- polar o-phase (Pca21) Hf$_{0.5}$Zr$_{0.5}$O$_{2}$ (010) film with 6 layers of metal ions and vacuum on both sides, [001] polar axis, Hf and Zr on alternating atomic planes, HF adsorbed on both surfaces at 1 per 27 Å² each: r2SCAN+rVV10 (remark: not checked against measurements) avg. cation Bader charge, cation layer no. 1 from surface, avg. of both faces 2.64 e, avg. cation Bader charge, cation layer no. 2 from surface, avg. of both faces 2.66 e, avg. cation Bader charge, cation layer no. 3 from surface, avg. of both faces 2.67 e
- freestanding HfO$_{2}$ membrane with (101) faces and 5 cation layers, derived from the tetragonal P42/nmc polymorph, 6 adsorbed H$_{2}$O per face per 45 Å² surface unit cell, indices based on a 3.6 × 3.6 × 5.2 Å unit cell: r2SCAN+rVV10 (remark: not checked against measurements) avg. cation Bader charge, cation layer no. 1 from surface, avg. of both faces 2.67 e, avg. cation Bader charge, cation layer no. 2 from surface, avg. of both faces 2.67 e, avg. cation Bader charge, cation layer no. 3 from surface, avg. of both faces 2.67 e
- freestanding ZrO$_{2}$ membrane with (100) faces and 7 cation layers, derived from the tetragonal P42/nmc polymorph, indices based on a 3.6 × 3.6 × 5.2 Å unit cell, bare surfaces: r2SCAN+rVV10 (remark: not checked against measurements) avg. cation Bader charge, cation layer no. 1 from surface, avg. of both faces 2.62 e, avg. cation Bader charge, cation layer no. 2 from surface, avg. of both faces 2.66 e, avg. cation Bader charge, cation layer no. 3 from surface, avg. of both faces 2.67 e, avg. cation Bader charge, cation layer no. 4 from surface, avg. of both faces 2.70 e